TASK predicts that interstitial H near the interface of Si3N4 on the polar faces of Al0.25Ga0.75N (2.0 Å into the amorphous Si3N4 from interface 2, the N face, (000-1), of Al0.25Ga0.75N against Si3N4, bonded to 1 N at charge +1, bonded to 1 N at charge -1) (remark: one site in one model; shallow levels aren't counted; includes a wider rearrangement of the stack; the defect moves or rebonds away from this site; the H stays a proton, with its electrons on the stack's own atoms) has a stable charge with the Fermi level at the VBM of Al0.25Ga0.75N of 1 e and a stable charge with the Fermi level at the CBM of Al0.25Ga0.75N of -1 e. rev-vdW-DF2 predicts that CH3CH(CH3)N adsorbed on Al/Cu-terminated θ-CuAl2(101) has a shortest bond from adsorbate N to surface Al of 1.88 Å, a shortest bond from adsorbate N to surface Cu of 2.07 Å, a C-C bond length within the adsorbate of 1.53 Å and a C-N bond length within the adsorbate of 1.48 Å. RPBE//rev-vdW-DF2 gives the reaction CoCl2* → CoCl* + Cl* on Co/Si-terminated CoSi(100) precovered with 15.4 H per nm² (1.17 nm² cell) (remark: the program warned about an electronic state; the barrier may be too high, as the path starts above the reactants' lowest state) a reverse activation barrier from the separately adsorbed products of 0.55 eV. HSE06 predicts that an added C atom (bonded to 4 C at 1.61 to 1.69 Å; 5.8 Å into the 4H-SiC from the interface at the Si face (0001) of 4H-SiC) at C on Si's site (charge 0; 5.8 Å into the 4H-SiC from the interface at the Si face (0001) of 4H-SiC) in a stack of SiO2/4H-SiC structure with polar interfaces (remark: one small model of the interface) has an intrinsic-atomic-orbital (IAO) charge of C (ground state) of 0.09 e. transition-state theory on RPBE with r2SCAN+rVV10's prefactor predicts that one C adatom on a bare (010)-oriented NiSi surface (Pnma cell with its shortest axis along b) (remark: the same calculation in r2SCAN+rVV10 missed its lab check on barriers; probably depends on the cell's size; the thin slab distorts; the surface is metastable, as it has a lower form) has a rate per path of hopping in the easiest direction (25 °C) of 0.10 s⁻¹, a rate per path of hopping in the easiest direction (100 °C) of 72 s⁻¹, a rate per path of hopping in the easiest direction (250 °C) of 130000 s⁻¹ and a rate per path of hopping in the easiest direction (400 °C) of 8.9e+06 s⁻¹. PBE0-D3(BJ)//ωB97X-D3(BJ) predicts that the product complex of the gas-phase ligand exchange MoO2F2 + Al(N(CH3)2)3 → MoO2(N(CH3)2)F + Al(N(CH3)2)2F (singlet) (remark: not checked against measurements) has an enthalpy at 298 K relative to the separated reactants of -267.3 kJ/mol. PBEsol on HSE06 geometries predicts that a defect pair of aluminum incorporated on the germanium sublattice and yttrium incorporated on the germanium sublattice in alpha-quartz GeO2 (charge -1, spin 1/2, about C1 symmetry, nucleus: Ge with 4 O at 1.71 to 1.75 Å, 3.58 Å from the atom with the most spin) has a quadrupole coupling eQVzz/h of ⁷³Ge of 20.0 MHz and a net spin on the atom (in its Voronoi cell) of 0.000 electrons. LDA gives wurtzite-type ZnO with cadmium substituted on 8.33% of the cation sites ((0001)-oriented film at -2% biaxial strain, single Zn44Cd4O48 special quasirandom structure) (remark: not checked against measurements) a static permittivity perpendicular to c (at fixed strain) of 9.71 and a static permittivity along c (at fixed strain) of 10.26. r2SCAN with semicore states predicts that an O atom (bonded to 3 Ga at 1.82 to 1.99 Å) in amorphous In-Ga oxide (In:Ga = 1:2) (defect-free, quenched sample 4) (remark: such values missed their lab check; a learned potential made the glass) has a quadrupole coupling C_Q of ¹⁷O of 5.38 MHz. r2SCAN+rVV10 gives a RhAl(110)/Pca2_1-HfO2(001)/RhAl(110) heterostructure under short-circuit boundary conditions (8 cation planes thick, CsCl-type RhAl strained to fit the film, abrupt single-domain model, polarization counted from cubic fluorite, polarized from bottom to top, with one O moved from the film's outermost layer into the electrode at the bottom interface, one per 79 Å², neutral cell) (remark: not checked against measurements; an electrode reconstructed) a distance from the moved O to the nearest Al (after relaxation) of 1.76 Å. r2SCAN predicts that an O atom (bonded to 4 In; 3.46 Å from the defect) at interstitial H (charge +1; as a hydroxyl; nearest metals In at 2.6 Å, In at 2.7 Å, In at 2.7 Å, Ga at 2.8 Å and In at 3.0 Å) in amorphous phase of In-Ga-Zn-O with 3:2:1 cation stoichiometry (remark: not checked against measurements; a learned potential made the glass; without the cell's charged background, about 0.2 eV higher per unit of positive charge; with the core hole its sign may differ) has an initial-state O 1s binding-energy shift (relative to its element's mean in the defect-free film) of 0.21 eV and an initial-state O 1s binding-energy shift (relative to the same atom without the defect) of -0.27 eV. r2SCAN predicts that interstitial O near the interface of SiO2 on Si0.75Ge0.25(001) strained to Si (2.4 Å into the amorphous SiO2 from interface 1, bonded to 2 Si at charge 0, bonded to 2 Si at charge -2) (remark: one site in one model; shallow levels aren't counted; the defect moves or rebonds away from this site; its depth differs with its charge) has a stable charge with the Fermi level at the VBM of Si0.75Ge0.25 of -1 e and a stable charge with the Fermi level at the CBM of Si0.75Ge0.25 of -2 e. r2SCAN gives an O atom (bonded to 1 In and 2 Ga; 2.55 Å from the defect) at an O vacancy (charge +2; the missing O was bonded to 3 Ga; nearest metals Ga at 1.9 Å, Ga at 2.2 Å, Ga at 2.8 Å, Ga at 3.0 Å and Ga at 3.3 Å) in non-crystalline In-Ga oxide of metal composition In:Ga = 1:5 (remark: such values missed their lab check; a learned potential made the glass; includes a lasting rearrangement of the glass) a quadrupole coupling C_Q of ¹⁷O of 3.57 MHz and a field-gradient asymmetry η of 0.30. HSE06 gives W on Cd's site in Mg3CdTe4 in P-43m (an ordered alloy) (remark: spin-orbit coupling matters here, and is left out; less sure for a partly filled d or f shell; the host's gap may be too narrow) a transition level above valence band (+2/+1) of 0.83 eV, a transition level below conduction band (+2/+1) of 1.92 eV, a transition level above valence band (+1/0) of 1.39 eV, a transition level below conduction band (+1/0) of 1.36 eV, a transition level above valence band (0/-1) of 2.55 eV and a transition level below conduction band (0/-1) of 0.20 eV. harmonic transition-state theory on r2SCAN+rVV10//rev-vdW-DF2 predicts that the reaction Al(CH3)* → Al* + CH3* on Al/Rh-terminated RhAl(110) precovered with 5.9 Al(CH3) per nm² (lateral cell area: 1.01 nm²) (remark: the same calculation in rev-vdW-DF2 missed its lab check on clean surfaces' barriers; the layer rearranges into a higher form than its reference, and a lower one may exist; the barrier may be too high, as the path starts above the reactants' lowest state; the saddle has no imaginary mode on a rigid slab) has a log10 of the backward rate constant in s⁻¹ (300 °C, per site at unit coverages) of 10.5. HSE06 predicts that a defect pair of aluminum incorporated on the hafnium sublattice and a vacant oxygen site in ferroelectric orthorhombic HfO2 (charge +2, spin 1/2, on the O site with 4 Hf at a mean 2.18 Å, about C1 symmetry, nucleus: Hf with 7 O at 2.04 to 2.50 Å, 2.5 Å from the atom with the most spin) (remark: the electron may be partly the host's own) has a net spin on the atom (in its Voronoi cell) of -0.005 electrons and a net d spin on the atom (in its PAW sphere) of -0.005 electrons.